- 30 nm Ge:Ga ([Ga] = 4×10²⁰ cm⁻³) on Ge:P ([P] = 1×10¹⁷ cm⁻³) after a 850 °C/0.006 s anneal: VASP (LDA) electrically active impurity concentration at the surface 38.1 10¹⁹ cm⁻³